DFT results

When AlTlRbF₅ (P6̄m2, #187) is calculated with r²SCAN, the volumetric mass density is 4.80 g cm⁻³, the decomposition energy (negative if stable) is 38 meV atom⁻¹ and the cohesive energy (E_coh) is 4.53 eV/atom.
When Sn₂InKS₆ (C2/m, #12) is calculated with r²SCAN+rVV10, the cell volume per atom is 28 Å³/atom.
When Li₂RbSbS₄ (I4̄2m, #121) is calculated with HSE, the calculated electronic band gap is 3.3 eV.
When NaPO₃ (P2₁2₁2₁, #19) is calculated with HSE, the ΔE_f is -2.3 eV/atom. When (NaPO3)3 (Pnma) is measured, the formation enthalpy is -878.6 kcal/mol (298 K).